First-principles data

Q: What does r2SCAN+rVV10 give for Si2H6 adsorbed on the clean Pd(111) surface (coverage 0.95 per nm², reacted: split into 2 × SiH (on Pd) and 4 × H (on Pd), 4 Si-H and 1 Si-Si bonds opened) (remark: some Bader basins are ill defined)?
A: The net Bader charge on the adsorbate's original atoms is 2.04 e.